Calculations on Zn2HgRu (space group Fm-3m) with r2SCAN yield a density of 11.92 g cm⁻³, an atomization energy per atom of 2.25 eV per atom and a DOS at the Fermi level of 0.335 per eV per atom. With r2SCAN, we obtain for K2BaTa2O7 (space group I4/mmm) a density of 6.48 g cm⁻³, an E_hull (compound itself excluded from the hull) of -33 meV atom⁻¹ and an atomization energy per atom of 6.29 eV per atom. Calculations on CoNbP2 (space group Pnma) with r2SCAN yield a density of 6.58 g cm⁻³, an E_hull (compound itself excluded from the hull) of 30 meV atom⁻¹, an atomization energy per atom of 5.26 eV per atom and a DOS at the Fermi level of 0.47 per eV per atom. With r2SCAN, we obtain for NaSbBr2F2 (space group P-1) a density of 4.21 g cm⁻³, an E_hull (compound itself excluded from the hull) of 20 meV atom⁻¹ and an atomization energy per atom of 3.20 eV per atom. Calculations on Ru2ReHf3Si3 (space group Amm2) with r²SCAN+rVV10 yield a density of 12.05 g cm⁻³, an E_hull (compound itself excluded from the hull) of 5 meV atom⁻¹, an atomization energy per atom of 7.16 eV per atom and a DOS at the Fermi level of 0.24 per eV per atom. With r2SCAN, we obtain for TiCu2Tl2Se4 (space group P4_2/mcm) a density of 6.74 g cm⁻³, an E_hull (compound itself excluded from the hull) of -42 meV atom⁻¹ and an atomization energy per atom of 3.70 eV per atom. Calculations on AuAlO2 (space group R-3m) with r2SCAN yield a density of 9.55 g cm⁻³, an E_hull (compound itself excluded from the hull) of 14 meV atom⁻¹ and an atomization energy per atom of 5.26 eV per atom. Calculations on MoIn2S2 (space group P3m1) with PBEsol yield a density of 6.19 g cm⁻³ and a DOS at the Fermi level of 0.21 per eV per atom. With PBEsol, we obtain for CrB-type PtTh a density of 14.85 g cm⁻³ and a DOS at the Fermi level of 0.66 per eV per atom. Calculations on Th3C2As (space group Fddd) with r2SCAN yield a density of 9.98 g cm⁻³, an E_hull (compound itself excluded from the hull) of 56 meV atom⁻¹, an atomization energy per atom of 6.75 eV per atom and a DOS at the Fermi level of 0.32 per eV per atom. Calculations on Na2Ca(O2)2 (space group C2/m) with r²SCAN+rVV10 yield a density of 2.88 g cm⁻³, an E_hull (compound itself excluded from the hull) of 59 meV atom⁻¹ and an atomization energy per atom of 3.88 eV per atom. Calculations on LuOF (space group R-3m) with optB86b-vdW yield a density of 8.36 g cm⁻³ and an E_hull (compound itself excluded from the hull) of 114 meV atom⁻¹. Calculations on PtCs2 (space group P6_3/mmc) with r2SCAN yield a density of 6.71 g cm⁻³, an E_hull (compound itself excluded from the hull) of 66 meV atom⁻¹ and an atomization energy per atom of 2.43 eV per atom. Calculations on KCl3 (space group P2_1) with r²SCAN+rVV10 yield a density of 2.20 g cm⁻³, an E_hull (compound itself excluded from the hull) of 21 meV atom⁻¹ and an atomization energy per atom of 2.48 eV per atom. With r²SCAN+rVV10, we obtain for Sc2K2Se3S (space group Pm) a density of 3.64 g cm⁻³, an E_hull (compound itself excluded from the hull) of 6 meV atom⁻¹ and an atomization energy per atom of 4.61 eV per atom. Calculations on CsTi2Bi2N (space group P4/mmm) with r²SCAN+rVV10 yield a density of 7.10 g cm⁻³, an E_hull (compound itself excluded from the hull) of 176 meV atom⁻¹, an atomization energy per atom of 4.23 eV per atom and a DOS at the Fermi level of 0.39 per eV per atom.